Calculated properties

Sr$_{2}$ZrTiO$_{6}$ [#12], biaxially strained by +1.6% in the (001) plane, cell otherwise fixed
functional: PBE0
theoretical bandgap: 4.8 eV